Calculated properties

PtGe3O8 in P-42_1m was studied in DFT-r2SCAN, where its volume equals 9.7 Å³/atom.
CsY14Zr7Ni14Si14Cl14 in P-3 was studied in r2SCAN+rVV10, where its ρ_calc equals 4.16 g/cm^3, its ΔE vs. competing phases equals 32 meV/atom, its cohesive energy per atom equals 5.45 eV/atom and its density of states at the Fermi level equals 0.37 per eV per atom.
Within DFT-PBEsol, Ni2SbTe in P-6m2 is found to have a B0 of 123 GPa.
Within DFT-r2SCAN, Zr5TaC6 in P-3m1 is found to have a G of 187 GPa and a Young's modulus (Y) of 448 GPa.
Within r2SCAN+rVV10, β-SnSe in Cmcm is found to have a ρ_calc of 6.21 g/cm^3, a ΔE vs. competing phases of 20 meV/atom and a cohesive energy per atom of 3.54 eV/atom. In the lab, SnSe (Pnma) shows a cohesive energy of 619 kJ/mol (heats of formation). In the lab, SnSe (orthorhombic distorted rock salt, Pnma) shows a density of 6.18 g/cm³ (300 K).
Si3As2H6 in I-43m was studied in DFT-r2SCAN, where its volume equals 19.0 Å³/atom.
C (carbon) in Fd-3m was studied in DFT-r2SCAN, where its ρ_calc equals 3.54 g/cm^3, its ΔE vs. competing phases equals 113 meV/atom and its cohesive energy per atom equals 7.50 eV/atom. Measurements on C (Fd-3m) find a density of 3.52 g/cm³ (diamond, natural) and a cohesive energy of 170 kcal/mol (diamond, approximate).
Ag3ScI6 in P31m was studied in DFT-r2SCAN, where its net spin moment equals 0.00 μB per atom.
Within DFT-PBEsol, BaMgIr in P4/nmm (compare: mixture) is found to have a PBEsol band gap of 0.00 eV.
Within r2SCAN+rVV10, CuZn2AlTe4 in I-42m is found to have a formation energy per atom of -0.47 eV/atom.
Sb2SeS2 in Pnma was studied in r2SCAN+rVV10, where its ρ_calc equals 5.00 g/cm^3 and its cohesive energy per atom equals 3.20 eV/atom.
Within DFT-r2SCAN, the (211) surface of Mo3PtN in Pm-3m is found to have a surface energy per unit area of 2.48 J/m^2.